W2Mo5Co (Pmmm, orthorhombic) by HISS -> magnetic moment 0.34 μB/atom
FeCo3Si2 (Cm, monoclinic), ordering with Cm symmetry, 38% of pairs unlike by DFT (PBEsol) -> magnetic moment 0.65 μB/atom
LaCoGe (P4/nmm, tetragonal), (001) plane strained biaxially by -0.75% by DFT (r2SCAN) (remark: doubtful: it relaxed to a cell whose proportions differ from the given one's by over 8%) -> magnetic moment 0.44 μB/atom
MnPt7 (Cmmm, orthorhombic), +1.5% (001) biaxial strain, out-of-plane dimension fixed by DFT (r2SCAN) -> magnetic moment 0.66 μB/atom